| crystal | symmetry | case | experimental value | functional | remark | result |
|---|---|---|---|---|---|---|
| K2InAlSn4 | Cc | temperature: 900, bands: hse06, carriers: electrons, doping: 19 | - | strained cells' stresses (r2SCAN+rVV10) | - | longitudinal modulus, as AMSET was given it 75 GPa |
| Sc2HfB6 | P6/mmm | - | - | DFT-r2SCAN | - | shear modulus 221 GPa; Young's modulus 493 GPa |
| zirconium beryllium carbide (ZrBe2C2) | P-3m1, trigonal | - | - | DFT-r2SCAN | - | volume 9.4 Å³/atom |
| spinel MgIn2S4 | - | wavelength: 355, thickness: 2000, diameter: 50, bias: 3, gap: HSE06, bands: semilocal | - | a photodiode's simulation (drift-diffusion, with HSE06's gap and AMSET on r2SCAN's bands) | - | photodiode bandwidth 1.15 GHz; quantum efficiency at 355 nm 85 %; bandwidth-efficiency product 0.97 GHz; saturation current density 238.9 A/cm² |
| Ag2MgGeS4 | I-42m, tetragonal | - | - | DFT-r2SCAN | - | net moment 0.00 μB/atom |
| TaGeAs | C2/m, monoclinic | - | - | DFT-r2SCAN | - | net moment 0.00 μB/atom |
| Hf2O(SO4)3 | R-3c, rhombohedral | - | - | DFT-r2SCAN | - | bulk modulus 77 GPa |
| nickel niobium oxide (NiNb2O6) | Pbcn, orthorhombic | - | static permittivity 21 (ceramic, at 6.5 GHz) | r2SCAN+U, with HSE06's ε∞ | - | static permittivity 23.0 |
| gallium vanadium oxide (GaVO4) | P3121, trigonal | - | - | DFT-HSE06 | - | computed band gap 5.10 eV |
| BaMg(TeO3)2 | Pa-3 | - | - | DFT-r2SCAN | - | volume 17.7 Å³/atom |
| AlTi(BO3)2 | R-3, rhombohedral | - | - | r2SCAN+U | - | density 3.68 g/cm³; energy above competing phases -1 meV/atom |
| PoTe2 | P-3m1, trigonal | - | - | optB86b-vdW | - | volume 34.4 Å³/atom |
| KTlTe | Pnma | (110) surface | - | r2SCAN+rVV10 | - | surface energy 0.31 J/m2 |
| BONH2 | P212121, orthorhombic | - | - | HSE06+D3 | - | volume 9.2 Å³/atom |
| vanadium boride (VB4) | Pnnm, orthorhombic | - | - | r2SCAN, from the optical spectrum | - | plasma energy of the free electrons 5.24 eV |
| glaserite-type K3HoV2O8 | - | - | - | DFT-HSE06 | 4f levels left out | computed least direct gap 5.10 eV |
| BaLa4Si3O13 | P63 | - | - | DFT-r2SCAN | - | bulk modulus 121 GPa |
| lanthanum copper oxide (La8Cu7O19) | C2/c, monoclinic | - | - | r2SCAN+U | - | density 6.95 g/cm³; energy above competing phases 27 meV/atom |
| intermetallic NaCa3Mn4Sn4 | P4mm, tetragonal | - | - | DFT-r2SCAN | - | largest atomic moment 4.13 μB; magnetisation 0.00 T; size of the spin polarisation at Fermi level 0.00 %; lead of parallel spins over the best other order -136 meV per magnetic atom |
| diamond-cubic Ge | Fd-3m, cubic | - | - | DFT-HSE06 | - | computed band gap 0.77 eV |
| AgZnSe2 | P-4m2 | - | - | DFT-r2SCAN | - | width of the clear window above the lowest plasmon 0.00 eV; width of the hyperbolic range of photon energy 0.01 eV; chroma C* 29; lightness L* 30; redness a* 25; yellowness b* -15 |
| intermetallic Y2RhAg | Fm-3m, cubic | wavelength: 633, thickness: 10 | - | PBEsol, for the best-conducting or the mean polarisation | above a zero of ε1 at 1.85 eV that is too damped to count | energy of the lowest plasmon for the best-conducting or the mean polarisation 10.78 eV |
| scandium aluminum nitride (ScAlN2) | Pna21, orthorhombic | - | - | HSEsol | - | computed least direct gap 3.91 eV; density 3.52 g/cm³; energy above competing phases 195 meV/atom |
| Ba3Zn7O10 | Cmc21 | - | - | DFT-r2SCAN | - | bulk modulus 90 GPa |